DFT results

[DD-r2SCAN] diamond-cubic Ge (space group Fd-3m), C on Ge's site next to P on Ge's site, net spin 0 μB at charge +1 and 1 μB at charge 0 (remark: a lower electronic state was found; the pair isn't bound at some charges; one vibration describes it poorly; such barriers missed their lab check, and real ones can be far lower): classical activation energy for hole capture at charge 0, from the CC diagram = 0.19 eV
[HSE06] m-hafnium(IV) oxide, vacancy–Mg defect pair (Vac_O–Mg_Hf), at the O site with 3 Hf neighbors (average distance 2.08 Å), spin moment 1 μB in the -1 charge state and 0 μB in the -2 charge state, with the -2 charge state in a metastable structure (remark: such barriers missed their lab check, and real ones can be far lower): classical electron capture barrier at charge -1 from the configuration coordinate diagram = 0.03 eV, Marcus-theory energy barrier to electron capture, initial charge -1 = 0.03 eV
[r²SCAN] wurtzite gallium mononitride, vacancy–Ca defect pair (Vac_Ga–Ca_Ga), total magnetization (μB): 0 for q = 0, 1 for q = -1 (remark: a lower electronic state was found; such barriers missed their lab check, and real ones can be far lower): classical electron capture barrier at charge 0 from the configuration coordinate diagram = 0.03 eV, Marcus-theory energy barrier to electron capture, initial charge 0 = 0.05 eV, classical activation energy for hole capture at charge -1, from the CC diagram = 0.12 eV, Marcus activation energy for hole capture by the defect in charge state -1 = 0.03 eV
[DD-r2SCAN] rutile tin(IV) oxide (space group P4_2/mnm), Au-for-Sn substitution, total magnetization (μB): 1 for q = 0, 2 for q = -1 (remark: the spin is unsure; such barriers missed their lab check, and real ones can be far lower): classical electron capture barrier at charge 0 from the configuration coordinate diagram = 0.00 eV, Marcus-theory energy barrier to electron capture, initial charge 0 = 0.00 eV, Marcus activation energy for hole capture by the defect in charge state -1 = 0.69 eV
[HSE06] bixbyite diindium trioxide (space group Ia-3), Se-for-O substitution, total magnetization (μB): 1 for q = +5, 0 for q = +4 (remark: it has rearranged away from the named sites; one charge is never the lowest (negative U); an unsure charge correction; from an extrapolated curve; such barriers missed their lab check, and real ones can be far lower): classical electron capture barrier at charge +5 from the configuration coordinate diagram = 0.66 eV
[r²SCAN] 4H-carborundum, vacancy–Sc defect pair (Vac_Si–Sc_Si), h and k Si sites, moment 2 μB for q = -1 and 3 μB for q = -2, metastable structure for q = -1 (remark: the same atoms are lower as another defect; may be a broken-symmetry spin state; the spin is unsure; the pair isn't bound at some charges; such barriers missed their lab check, and real ones can be far lower): classical electron capture barrier at charge -1 from the configuration coordinate diagram = 1.26 eV, Marcus-theory energy barrier to electron capture, initial charge -1 = 1.34 eV, classical activation energy for hole capture at charge -2, from the CC diagram = 1.53 eV, Marcus activation energy for hole capture by the defect in charge state -2 = 1.24 eV
[HISS] rutile TiO2 (space group P42/mnm), vacancy of O, net spin 1 μB at charge +1 and 2 μB at charge 0 (remark: depends on the cell's size; the host also self-traps holes; from an extrapolated curve; such barriers missed their lab check, and real ones can be far lower): classical activation energy for hole capture at charge 0, from the CC diagram = 1.30 eV, Marcus activation energy for hole capture by the defect in charge state 0 = 1.25 eV
[r²SCAN] zinc-blende ZnS, vanadium-for-Zn substitution, total magnetization (μB): 2 for q = +1, 3 for q = 0 (remark: from an extrapolated curve; such barriers missed their lab check, and real ones can be far lower): classical electron capture barrier at charge +1 from the configuration coordinate diagram = 0.39 eV
[HISS] hexagonal La2O3 (space group P-3m1), N on O's site, net spin 2 μB at charge +3 and 1 μB at charge +2 (remark: one charge is never the lowest (negative U); from an extrapolated curve; such barriers missed their lab check, and real ones can be far lower): classical electron capture barrier at charge +3 from the configuration coordinate diagram = 1.34 eV
[r²SCAN] quartz (silicon(IV) oxide) (space group P3_221), Hf–F defect pair (Hf_Si–F_O), spin state with total moment 1 μB for defect charge 0 and 0 μB for defect charge -1, metastable form of the defect at charge 0 (remark: one charge is never the lowest (negative U); it has rearranged away from the named sites; one vibration describes it poorly; such barriers missed their lab check, and real ones can be far lower): classical electron capture barrier at charge 0 from the configuration coordinate diagram = 0.00 eV, Marcus-theory energy barrier to electron capture, initial charge 0 = 0.04 eV, classical activation energy for hole capture at charge -1, from the CC diagram = 1.31 eV, Marcus activation energy for hole capture by the defect in charge state -1 = 0.15 eV
[HSE06] diamond cubic elemental silicon (space group Fd-3m), F–Pt defect pair (F_i–Pt_Si), spin state with total moment 0 μB for defect charge +1 and 1 μB for defect charge 0, metastable form of the defect at charge 0 (remark: it has rearranged away from the named sites; from an extrapolated curve; such barriers missed their lab check, and real ones can be far lower): classical electron capture barrier at charge +1 from the configuration coordinate diagram = 0.13 eV, classical activation energy for hole capture at charge 0, from the CC diagram = 1.60 eV
[DD-r2SCAN] zinc-blende gallium monophosphide, Ni-for-Ga substitution, total magnetization (μB): 2 for q = -1, 1 for q = -2 (remark: such barriers missed their lab check, and real ones can be far lower): classical electron capture barrier at charge -1 from the configuration coordinate diagram = 0.46 eV, Marcus-theory energy barrier to electron capture, initial charge -1 = 0.32 eV
[HISS] rhombohedral perovskite lanthanum aluminium oxide, La vacancy defect, total magnetization (μB): 4 for q = +1, 3 for q = 0 (remark: the spin is unsure; a real capture probably passes through an excited state; from an extrapolated curve; such barriers missed their lab check, and real ones can be far lower): classical activation energy for hole capture at charge 0, from the CC diagram = 0.07 eV, Marcus activation energy for hole capture by the defect in charge state 0 = 0.07 eV
[DD-r2SCAN] ordered Hf0.5Zr0.5O2 (space group Pc), La-for-Zr substitution, total magnetization (μB): 1 for q = 0, 0 for q = -1 (remark: the same atoms are lower as another defect; the host also self-traps holes; from an extrapolated curve; such barriers missed their lab check, and real ones can be far lower): classical activation energy for hole capture at charge -1, from the CC diagram = 0.00 eV, Marcus activation energy for hole capture by the defect in charge state -1 = 0.01 eV
[DD-r2SCAN] α-Al2O3 (space group R-3c), N on O's site, net spin 0 μB at charge +1 and 1 μB at charge 0 (remark: the spin is unsure; a lower electronic state was found; one vibration describes it poorly; from an extrapolated curve; such barriers missed their lab check, and real ones can be far lower): classical electron capture barrier at charge +1 from the configuration coordinate diagram = 0.47 eV
[HSE06] wurtzite zinc monoxide (space group P6_3mc), vacancy–N defect pair (Vac_Zn–N_O), spin state with total moment 1 μB for defect charge 0 and 2 μB for defect charge -1, metastable form of the defect at charge 0 (remark: one charge is never the lowest (negative U); may be a broken-symmetry spin state; the carrier's state changes on the way, so the curve is extrapolated; from an extrapolated curve; such barriers missed their lab check, and real ones can be far lower): classical electron capture barrier at charge 0 from the configuration coordinate diagram = 0.22 eV
[r²SCAN] zinc-blende gallium monoarsenide, vacancy–C defect pair (Vac_As–C_As), total magnetization (μB): 1 for q = -1, 0 for q = -2 (remark: one charge is never the lowest (negative U); the pair isn't bound at some charges; one vibration describes it poorly; the carrier changes its orbital on the way; such barriers missed their lab check, and real ones can be far lower): classical electron capture barrier at charge -1 from the configuration coordinate diagram = 0.17 eV, Marcus-theory energy barrier to electron capture, initial charge -1 = 0.11 eV, Marcus activation energy for hole capture by the defect in charge state -2 = 0.10 eV
[r²SCAN] baddeleyite (zirconium(IV) oxide), N-for-O substitution, at the O site with 3 Zr neighbors (average distance 2.09 Å), spin moment 1 μB in the +2 charge state and 0 μB in the +1 charge state, with the +1 charge state in a metastable structure (remark: it has rearranged away from the named sites; one charge is never the lowest (negative U); the host also self-traps holes; such barriers missed their lab check, and real ones can be far lower): classical activation energy for hole capture at charge +1, from the CC diagram = 0.01 eV, Marcus activation energy for hole capture by the defect in charge state +1 = 0.00 eV
[DD-r2SCAN] wurtzite aluminium nitride (space group P6_3mc), vacancy–Mg defect pair (Vac_Al–Mg_Al), total magnetization (μB): 2 for q = -2, 1 for q = -3 (remark: the pair isn't bound at some charges; from an extrapolated curve; such barriers missed their lab check, and real ones can be far lower): classical electron capture barrier at charge -2 from the configuration coordinate diagram = 1.86 eV
[HSE06] β-trisilicon tetranitride (space group P6_3/m), H–vacancy defect pair (H_i–Vac_N), at the N site with 3 Si neighbors (average distance 1.73 Å), spin moment 1 μB in the +1 charge state and 0 μB in the 0 charge state, with the 0 charge state in a metastable structure (remark: one charge is never the lowest (negative U); from an extrapolated curve; such barriers missed their lab check, and real ones can be far lower): classical electron capture barrier at charge +1 from the configuration coordinate diagram = 1.37 eV
[DD-r2SCAN] monoclinic InGaZnO4 (indium gallium zinc oxide) (space group P2/m), O–W defect pair (O_i–W_In), ordered cation arrangement, at the In site with 6 O nearest neighbours, mean distance 2.19 Å, net magnetization 1 μB in charge state +2 and 0 μB in charge state +1, metastable structure in charge state +1 (remark: one charge is never the lowest (negative U); from an extrapolated curve; such barriers missed their lab check, and real ones can be far lower): classical activation energy for hole capture at charge +1, from the CC diagram = 0.02 eV
[HSE06] B1 magnesium monoxide, Cu-for-Mg substitution, total magnetization (μB): 1 for q = 0, 0 for q = -1 (remark: such barriers missed their lab check, and real ones can be far lower): classical electron capture barrier at charge 0 from the configuration coordinate diagram = 0.31 eV, Marcus-theory energy barrier to electron capture, initial charge 0 = 0.31 eV, Marcus activation energy for hole capture by the defect in charge state -1 = 1.02 eV
[HISS] tetragonal ZrSiO4 (zirconium(IV) silicate) (space group I4_1/amd), Si vacancy defect, spin state with total moment 0 μB for defect charge -2 and 1 μB for defect charge -3, metastable form of the defect at charge -3 (remark: one charge is never the lowest (negative U); such barriers missed their lab check, and real ones can be far lower): classical electron capture barrier at charge -2 from the configuration coordinate diagram = 0.00 eV, Marcus-theory energy barrier to electron capture, initial charge -2 = 0.00 eV
[r²SCAN] BN (space group F-43m), vacancy of N, net spin 1 μB at charge +2 and 0 μB at charge +1 (remark: such barriers missed their lab check, and real ones can be far lower): classical activation energy for hole capture at charge +1, from the CC diagram = 0.20 eV, Marcus activation energy for hole capture by the defect in charge state +1 = 0.19 eV
[HSE06] monoclinic gallium sesquioxide, Pd-for-Ga substitution, 6-fold O-coordinated Ga site, mean distance 2.00 Å, total magnetic moment 1 μB for q = 0 and 2 μB for q = -1 (remark: the host also self-traps holes; from an extrapolated curve; such barriers missed their lab check, and real ones can be far lower): classical activation energy for hole capture at charge -1, from the CC diagram = 0.84 eV
[HSE06] zinc-blende indium monophosphide, Pt-for-In substitution, total magnetization (μB): 3 for q = 0, 2 for q = -1 (remark: the spin is unsure; from an extrapolated curve; such barriers missed their lab check, and real ones can be far lower): classical electron capture barrier at charge 0 from the configuration coordinate diagram = 0.24 eV, classical activation energy for hole capture at charge -1, from the CC diagram = 0.44 eV
[DD-r2SCAN] CuAu-I ordered In0.5Ga0.5As (space group P-4m2), Au-for-Ga substitution, total magnetization (μB): 0 for q = 0, 1 for q = -1 (remark: the spin is unsure; such barriers missed their lab check, and real ones can be far lower): classical electron capture barrier at charge 0 from the configuration coordinate diagram = 0.17 eV, Marcus-theory energy barrier to electron capture, initial charge 0 = 0.20 eV, Marcus activation energy for hole capture by the defect in charge state -1 = 0.22 eV
[r²SCAN] cubic Y2O3 (space group Ia-3), Ge on Y's site, on the Y site with 6 O neighbours at a mean 2.28 Å, net spin 0 μB at charge +1 and 1 μB at charge 0 (remark: one charge is never the lowest (negative U); the carrier changes its orbital on the way; one vibration describes it poorly; from an extrapolated curve; such barriers missed their lab check, and real ones can be far lower): classical electron capture barrier at charge +1 from the configuration coordinate diagram = 0.05 eV, Marcus-theory energy barrier to electron capture, initial charge +1 = 0.06 eV
[HSE06] alpha-quartz germanium(IV) oxide (space group P3_121), Mg-for-Ge substitution, spin state with total moment 0 μB for defect charge 0 and 1 μB for defect charge -1, metastable form of the defect at charge 0 (remark: it has rearranged away from the named sites; a lower electronic state was found; one vibration describes it poorly; from an extrapolated curve; such barriers missed their lab check, and real ones can be far lower): classical electron capture barrier at charge 0 from the configuration coordinate diagram = 0.08 eV